Formula, Symmetry, System, Functional, Remark, Result
gaseous Nb(OH)3, -, name: trihydroxoniobium, ωB97M-V without VV10//ωB97X-D3(BJ), a ground state's spin is unsure, dipole moment 0.03 D
Ga vacancy with added 2 H near the interface of amorphous SiO2 on amorphous InGaZnO4 (model 2), -, "in the amorphous InGaZnO4, 2.4 Å away from interface 1", r2SCAN, one site in one model; the defect moves or rebonds away from this site; includes a wider rearrangement of the stack; the same calculation in HSE06 missed its lab check, transition level above valence band of amorphous InGaZnO4 (+3/+1) 0.23 eV; transition level above valence band of amorphous InGaZnO4 (+1/-1) 0.58 eV
amorphous indium gallium zinc oxide with an atomic ratio of In:Ga:Zn = 1:1:4, -, "O atom (bonded to 1 In, 1 Ga and 1 Zn; 3.72 Å from the defect) at interstitial H (charge -1; as H on metal; nearest metals Ga at 1.6 Å, In at 2.2 Å, Zn at 2.5 Å, In at 3.4 Å and Ga at 3.5 Å)", r2SCAN, "not checked against measurements; a learned potential made the glass; usually not the lowest form at this charge; includes a lasting rearrangement of the glass; without the cell's charged background, about 0.2 eV higher per unit of positive charge; with the core hole its sign may differ", initial-state O 1s binding-energy shift (relative to its element's mean in the defect-free film) 0.12 eV; initial-state O 1s binding-energy shift (relative to the same atom without the defect) 0.06 eV
monoclinic HfO2, P21/c, "Sn atom occupying a Hf lattice site neighboring a N interstitial (Sn_Hf–N_i), charge +2, C1 symmetry, local vibrational mode: the 2nd highest of 2, an asymmetric O-N-O stretch", r2SCAN, "its lab check passed, but had no case like this", isotope shift of the harmonic wavenumber (¹⁵N in place of ¹⁴N at the defect's N) -19.1 cm-1
alpha-quartz GeO2, P3121, C interstitial (C_i), HSE06, -, "distance from the C atom to its nearest neighbour, O (charge +4) 1.27 Å; distance from the C atom to its nearest neighbour, O (charge +2) 1.11 Å; distance from the C atom to its nearest neighbour, O (charge 0) 1.19 Å"
amorphous ternary oxide containing gallium and zinc in a mole ratio of 5 to 1, -, "H atom (of a hydroxyl; nearest O at 1.004 and 1.61 Å; its O has Ga at 1.89 Å (which has 5 O), Ga at 1.90 Å (5 O)) at interstitial H (charge +1; as a hydroxyl; nearest metals Zn at 2.4 Å, Ga at 2.6 Å, Ga at 2.6 Å, Zn at 2.8 Å and Zn at 2.8 Å)", HSE06 on r²SCAN geometries, "such values missed their lab check, which had only other elements; a learned potential made the glass", quadrupole coupling C_Q of ²H 0.178 MHz; field-gradient asymmetry η 0.11
"shorted BaTiO3-based FeCAP (P4mm phase, (001) orientation) with Au(001) electrodes", -, "17 cation planes thick, ending in TiO2, fcc Au strained to fit the film, abrupt single-domain model, planes counted from the interface that the polarization points away from", r²SCAN+rVV10, not checked against measurements, density of states at the Fermi level in cation plane 1 0.057 per eV per cation; density of states at the Fermi level in cation plane 2 0.0037 per eV per cation; density of states at the Fermi level in cation plane 3 0.018 per eV per cation; density of states at the Fermi level in cation plane 4 0.00045 per eV per cation; density of states at the Fermi level in cation plane 5 0.053 per eV per cation; density of states at the Fermi level in cation plane 6 0.0012 per eV per cation
a free-standing (100) film of 6 cation layers cut from antipolar orthorhombic (Pbca) ZrO2, -, "indexed on a 10.1 × 5.3 × 5.1 Å cell, with 1 HF taken up on each face per 27 Å² cell", r²SCAN on r²SCAN+rVV10 geometries, not checked against measurements; sensitive to the arrangement of H, magnitude of the difference between its faces' vacuum levels 0.02 eV
p(2×2) asymmetric-dimer reconstruction of clean Si(100), -, "C atom (bonded to 2 C and O) of intact adsorbed hexafluoroacetylacetone (enol), adsorbed at an areal density of 0.85/nm²", r²SCAN ΔSCF on r²SCAN+rVV10 geometries, not checked against measurements, "initial-state part of the C 1s shift (relative to C bonded to O and 2 C in gaseous Hhfac, 1.23, 1.43 and 1.54 Å from its heavy neighbours) -0.73 eV"
amorphous InGaZnO4 (cooled at 270 K/ps), -, "O atom (of a hydroxyl; neighbours Ga at 2.02 Å (which has 5 O), Zn at 2.07 Å (5 O), In at 2.23 Å (5 O); H at 0.974 Å; 0.97 Å from the defect) at interstitial H (charge +1; as a hydroxyl; nearest metals Zn at 2.6 Å, Ga at 2.7 Å, In at 2.7 Å, Zn at 2.7 Å and Zn at 2.8 Å)", HSE06 on r²SCAN geometries, such values missed their lab check; a learned potential made the glass, quadrupole coupling C_Q of ¹⁷O -6.08 MHz; field-gradient asymmetry η 0.42
As1 Ga1, -, "O atom occupying an As lattice site neighboring a missing Ga atom (O_As–V_Ga), charge -1, spin 1/2, about Cs symmetry, nucleus: Ga with 4 As at 2.46 to 2.50 Å, 2.47 Å from the atom with the most spin, mean of 2 alike", HSE06, -, net spin on the atom (in its Voronoi cell) 0.037 electrons; net s spin on the atom (in its PAW sphere) 0.003 electrons; net p spin on the atom (in its PAW sphere) 0.024 electrons; net d spin on the atom (in its PAW sphere) 0.006 electrons
amorphous indium gallium zinc oxide with an atomic ratio of In:Ga:Zn = 10:1:1, -, "Zn atom (bonded to 4 O; 3.23 Å from the defect) at interstitial H (charge +1; as a hydroxyl; nearest metals In at 2.6 Å, In at 2.6 Å, Ga at 2.7 Å, In at 3.1 Å and Zn at 3.2 Å)", LAK on r²SCAN geometries, "such values missed their lab check; a learned potential made the glass; the sign means little, as η is near 1", quadrupole coupling C_Q of ⁶⁷Zn 17.2 MHz
the reaction Ti(N(CH3)2)2N* → Ti(N(CH3)2)2* + N* on N/Ti-terminated TiN(100), -, -, optB88-vdW//rev-vdW-DF2, the same calculation in rev-vdW-DF2 missed its lab check; the program warned about an electronic state, activation barrier from the adsorbed reactant 3.19 eV
layered Ruddlesden-Popper perovskite Sr4Hf3O10, -, "fully relaxed, space group P21/c, axes of the ideal Ruddlesden-Popper cell with a ≤ b", PBEsol, the same calculation in r2SCAN+rVV10 missed its lab check; the Ruddlesden-Popper cell can't hold tilts that may lower it, soft-mode frequency along a 175 cm-1; soft-mode frequency along b 175 cm-1; soft-mode frequency along c 143 cm-1; soft-mode share of the ionic permittivity along a 0.14; soft-mode share of the ionic permittivity along b 0.14; soft-mode share of the ionic permittivity along c 0.17
Y-doped rutile TiO2 with 2 Y replacing Ti and 1 O vacancy per 8 formula units, -, "most stable configuration found, (101)-oriented film pseudomorphic on SnO2, P1 symmetry, axes of the ideal rutile cell", PBEsol on r²SCAN+rVV10 geometries, not checked against measurements, mean Born effective charge of O along a -2.60 e; mean Born effective charge of O along b -2.60 e; mean Born effective charge of O along c -3.00 e
gaseous RhCp(cod)⁺, -, "doublet, cation of: (1,5-cyclooctadiene)(cyclopentadienyl)rhodium", ωB97X-D3(BJ), -, "Hirshfeld charge on the Rh atom 0.42 e; Hirshfeld charge on the cyclopentadienyl ligand 0.22 e; Hirshfeld charge on the 1,5-cyclooctadiene ligand 0.35 e; Hirshfeld spin population on the Rh atom 0.56; Hirshfeld spin population on the cyclopentadienyl ligand 0.28; Hirshfeld spin population on the 1,5-cyclooctadiene ligand 0.16"
C + F system (two neutral atoms in free space), -, for the lowest-energy unrestricted determinant found, scalar-relativistic CCSD(T), unlike r2SCAN's, net number of unpaired spins (0.05 Å apart) 1; net number of unpaired spins (0.15 Å apart) 1
amorphous indium gallium zinc oxide with an atomic ratio of In:Ga:Zn = 3:1:2, -, "In atom (neighbours O at 2.14, 2.16, 2.17, 2.26 and 2.29 Å; H at 1.88 Å; nearest metal Zn at 3.18 Å; 1.88 Å from the defect) at an O vacancy holding two H (charge 0; as two H on metals; the missing O was bonded to 2 In and 1 Ga; nearest metals Ga at 1.8 Å, In at 2.1 Å, In at 2.4 Å, Ga at 3.4 Å and Zn at 3.5 Å)", LAK ΔSCF on r²SCAN geometries, not checked against measurements; a learned potential made the glass, core-level In 3d binding-energy shift (relative to its element's mean in the defect-free film) -0.20 eV
amorphous Si3N4 with 4.3 NH2 and 4.3 NH per nm², -, "etch step (*N)2(*NH)Si(NH2) + H2O(g) → (*N)(*NH)Si(NH2)(OH) + *NH (H2O breaking the Si-N back bond (to *N)), at the Si that starts bonded to N at 1.71, N at 1.71, N at 1.81 and N at 1.85 Å, whose 1.85 Å bond breaks, 1.16 nm² cell", HSE06-D3(BJ)//r²SCAN+rVV10, "not checked against measurements; its edge-sharing tetrahedra may be unusually reactive; one patch of a glass that a learned potential made; one site of one small amorphous model; the surface is metastable, as it has a lower form", reaction energy (from the separated reactants to the product) -1.90 eV
polar o-ZrO2 with 9.38% of the cations replaced by Zn and 4.69% of the O sites left vacant as compensation, -, "σ = 0, Zr29Zn3O61 SQS (one configuration), monodomain, direction 1 = longest axis, direction 3 = +P defined from the fluorite structure", r2SCAN, not checked against measurements, piezoelectric constant e33 -0.84 C/m²; piezoelectric constant e31 -1.00 C/m²; piezoelectric constant e32 -1.31 C/m²; piezoelectric constant e15 -0.19 C/m²; piezoelectric constant e24 0.59 C/m²
amorphous indium gallium zinc oxide with an atomic ratio of In:Ga:Zn = 1:3:6, -, "Zn atom (neighbours O at 1.95, 1.97, 1.99 and 2.05 Å; nearest metal Zn at 3.03 Å; 4.53 Å from the defect) at an O vacancy (charge +1; the missing O was bonded to 2 Ga and 2 Zn; nearest metals Ga at 1.8 Å, Zn at 1.9 Å, Ga at 2.4 Å, Zn at 2.4 Å and Ga at 3.5 Å)", LAK on r²SCAN geometries, a learned potential made the glass; this form is never the stable one in HSE06, net s spin on the atom (in its PAW sphere) 0.001 electrons; net p spin on the atom (in its PAW sphere) 0.001 electrons; net d spin on the atom (in its PAW sphere) 0.002 electrons
"SiF3N(CH3)2(a) → N(CH3)2(a) + SiF3(a), NiSi(111), Ni/Si termination", -, -, RPBE//rev-vdW-DF2, "the reactant is unbound in this method, so this means little", activation barrier from the adsorbed reactant 0.27 eV
"single Rh adatom on hydroxylated α-Al2O3(0001), with 15.3 bridging OH per nm²", -, "adsorption only, no surface reaction", r²SCAN+rVV10, this method missed its lab check, binding energy against the free atom (positive if bound) 1.11 eV
amorphous SiOCN network in which 11% of the atoms are hydrogen (simulation cell Si40O40N18C10H14), -, "one H2O molecule, most stable location in one simulation box, center-to-nearest-atom distance in undisturbed glass: 1.99 Å, shortest contact: H···N 1.83 Å", r²SCAN on r²SCAN+rVV10 geometries, "not checked against measurements; the glass is a bond-switching model; for the intact gas, which may also react with the glass", "solution energy (from the free gas, negative if bound) -0.57 eV"
delta′-Al3Li, -, -, r²SCAN with spin–orbit coupling, not checked against measurements, Fermi surface area summed over both spins 37.5 Å⁻²; mean Fermi velocity 13.0 ×10⁵ m/s; density of states at the Fermi level 0.299 states/(eV atom)
gaseous WF6(CO), -, -, PBE0-D3(BJ), -, W-F distance (centre to ligand) 1.833 Å; W-C distance (centre to ligand) 4.109 Å; intrinsic atomic orbital charge on the central W 2.48 e; Bader charge on the central W 3.57 e
"1,5-cyclooctadiene adsorbed on α-cristobalite SiO2(101) with 4.9 single silanols per nm²", -, "adsorbed without dissociation, 0.61/nm²", rev-vdW-DF2//r²SCAN+rVV10, the same calculation in r2SCAN+rVV10 missed its lab check, adsorption energy (negative if bound) -0.68 eV
a Si dangling bond (backed by two O and one Si) near the interface of SiO2 on Si0.75Ge0.25(110) strained to Si, -, 1.4 Å into the amorphous SiO2 from interface 1, r2SCAN, one site in one model; the same calculation in HSE06 missed its lab check, effective correlation energy U (charge 0) 0.92 eV
SiFI3* → SiFI2* + I* on the Si-terminated CoSi2(111) surface, -, -, RPBE//rev-vdW-DF2, not checked against measurements, reaction energy (each species adsorbed separately) -1.05 eV
interstitial O2 molecule in a-InGaZnO of composition In:Ga:Zn = 5:1:3, -, "site adjoining a void, optimized at q = 0 to O2 of spin multiplicity 3, one O with no M–O bond, the other with a 2.59 Å bond to In, εF at the CBM, chemical potential set by O2 gas", r2SCAN, "a learned potential made the glass; not checked against measurements, and a related check on crystals missed; without dispersion; one site in one model", formation energy (charge 0) 0.30 eV; formation energy (charge -1) 0.07 eV
Cu, Fm-3m, "substitutional Ta on the Cu site at the 1/2⟨110⟩ edge dislocation, b = 1/2⟨110⟩, ξ ∥ ⟨112⟩, (111) glide plane, defect repeated periodically every 8.7 Å along the line", PBEsol, the same calculation in r2SCAN missed its lab check, binding energy to the dislocation (positive if they attract) 0.32 eV
"CO2 adsorbed on Ir(111), with a quarter layer of O in fcc hollows (2×2)", -, "coverage 0.98 per nm², intact", r²SCAN+rVV10, -, deformation energy of the surface 0.01 eV; deformation energy of the adsorbate 0.00 eV; interaction energy of the deformed adsorbate and surface -0.36 eV; nonlocal dispersion term of the adsorption energy -0.21 eV; zero-point energy change on adsorption 0.01 eV; highest harmonic wavenumber of the adsorbate 2383 cm-1